First-principles data

Formula & Theory & Shortest adatom–Mo bond length at the saddle point of the hop with the lowest activation energy [Å] & Perpendicular height at the transition state for the most favourable hop, referenced to the clean surface's highest atom [Å] & Bader charge in the transition state (TS) of the easiest hop [e] & Size of the adatom's Hirshfeld spin moment at the activated state of the easiest hop [Bohr magnetons] \\
\hline
S adatom on Mo(110) & r²SCAN+rVV10 & 2.35 & 1.88 & -0.84 & 0.00 \\